First-principles data

* bare cubic TaN(100), distorted versus amorphous SiO2 with 4.1 OH per nm², initial uptake of dichlorobis(cyclopentadienyl)hafnium with no inhibitor, precursor at 10 Pa: transition-state theory on rev-vdW-DF2//r2SCAN+rVV10 (no better than guessing on published processes) (remark: this method missed its lab check on sticking probabilities; first steps on ideal surfaces, not a film's selectivity; one patch of a glass that a learned potential made; the reference surface relaxed to a lower form; the slab has a lower form; this approach missed its lab check on selectivity; uptake on SiO2 may be too low; uptake on TaN(100) may be too high) log₁₀ of the uptake selectivity ratio, TaN(100) over SiO2, at 150 °C 3.9, log₁₀ of the uptake selectivity ratio, TaN(100) over SiO2, at 250 °C 4.5, log₁₀ of the uptake selectivity ratio, TaN(100) over SiO2, at 350 °C 4.9